Computed values

orthorhombic cesium perchlorate | DFT (r2SCAN) | theoretical density: 3.32 g/cm^3 | formation energy ΔEcp relative to the most competing phases: 16 meV atom⁻¹ | cohesive energy (E_coh): 2.98 eV/atom; vs lab value: density = 3.327 g/cm³ (orthorhombic, 277 K)